{"compound": "Ba₂CaRuO₆", "space_group": "Fm-3m, cubic", "method": "PBEsol", "remark": "not the ground state", "volume [A^3/atom]": 14.2}
{"compound": "K₂Pd₂CoS₄", "space_group": "Fmmm, orthorhombic", "method": "PBEsol", "net magnetic moment μ [μB/atom]": 0.11}
{"compound": "dinickel boride (Ni₂B)", "space_group": "Fm-3m, cubic", "system": "(111) surface plane, slab thickness = 8.3 Å", "method": "HSE06", "calculated energy gap [eV]": 0.00, "expt.": "bulk Ni2B (I4/mcm): band gap = 0 eV (metallic, no gap)"}
{"compound": "La₂Ir₃Ni", "space_group": "R-3m, rhombohedral", "method": "PBEsol", "volume [A^3/atom]": 17.8}